Computed values

* GaAs (gallium(III) arsenide) (space group F-43m, No. 216), Te_As at the Ga core of the vacancy-type Frank partial, 1/3⟨111⟩ partial dislocation, line along ⟨110⟩, fault in the (111) plane, core configuration of lowest energy found, periodic images of the defect 16.0 Å apart along the line: r2SCAN shortest interatomic distance from Te in the bulk crystal (charge state +1) 2.68 Å, Löwdin charge of Te in the bulk, charge state +1 0.30 e